Simulation summary

SrTa2O3(PO4)2 (space group R-3m, no. 166), free carriers (electrons) / HSE06 + SOC / Seebeck coefficient at 900 K (doping 1e+18 per cm³): -697 μV/K / Seebeck coefficient at 900 K (doping 1e+19 per cm³): -500 μV/K / Seebeck coefficient at 900 K (doping 1e+20 per cm³): -311 μV/K / Seebeck coefficient at 900 K (doping 1e+21 per cm³): -172 μV/K
TaTe4 (tantalum tetratelluride) (space group P4/mcc, no. 124), free carriers (electrons) / r2SCAN + SOC (remark: The undoped crystal's own electrons and holes change the coefficient by 10 μV/K or more up to 10²¹ per cm³ at 300 K, up to 10²¹ at 600 K and up to 10²¹ at 900 K, and the second set's often at heavier doping and lower temperature too. Those values hang on the overlap, and on giving electrons and holes the same relaxation time. r2SCAN can close a real gap. HSE06 gives these bands no gap) / Seebeck coefficient at 900 K (doping 1e+18 per cm³): -13 μV/K / Seebeck coefficient at 900 K (doping 1e+19 per cm³): -13 μV/K / Seebeck coefficient at 900 K (doping 1e+20 per cm³): -12 μV/K / Seebeck coefficient at 900 K (doping 1e+21 per cm³): -6 μV/K